DFT results

| Crystal | System | Theory | Remark | log10 of the uptake selectivity for Mo(110) over AlN (ratio of rates) at 250 °C | log10 of the uptake selectivity for Mo(110) over AlN (ratio of rates) at 400 °C | log10 of the uptake selectivity for Mo(110) over AlN (ratio of rates) at 550 °C |
|---|---|---|---|---|---|---|
| bare Mo(110) versus AlN(0001), with NH2 on three in four of the top Al atoms and NH3 on the rest | initial uptake of MoCl5 after the inhibitor bis(dimethylamino)dimethylsilane (100 Pa; a layer with a one-molecule gap in each cell wherever it stays), precursor supplied at 10 Pa | transition-state theory on optB88-vdW//r²SCAN+rVV10 (no better than guessing on published processes) | r2SCAN+rVV10 missed its lab check on sticking probabilities; first steps on ideal surfaces, not a film's selectivity; this approach missed its lab check on selectivity; uptake on AlN may be too low; uptake on Mo(110) is rough | 2.9 | 3.4 | 3.6 |